GeSi₃ (P4̄m2), interstitial Ni, an ordered alloy by hybrid DFT (HSE06) => minimum Ni–Si interatomic distance in charge state 0 2.27 Å